{"compound": "an isolated pair of neutral Ca and Ge atoms", "system": "lowest electronic state found, classical scattering by the repulsive part of the potential, by centre-of-mass energy", "method": "scalar-relativistic r²SCAN", "remark": "not checked against measurements", "elastic momentum-transfer cross section Qm at 100 eV [Å²]": 3.78, "elastic momentum-transfer cross section Qm at 300 eV [Å²]": 2.21, "elastic momentum-transfer cross section Qm at 1000 eV [Å²]": 1.09, "elastic momentum-transfer cross section Qm at 3000 eV [Å²]": 0.544}